Calculated properties

| Compound | Symmetry | System | Theory | Remark | Result |
|---|---|---|---|---|---|
| Ba2Co3Sb2O2 | I4/mmm | - | rMS-RPBEl | doubtful | highest spin moment of any atom 1.759 μB |
| Ga2AlP3 | Cm | +2% (010) biaxial strain, out-of-plane dimension fixed | PBE0@PBE | - | calculated E_g 2.7 eV |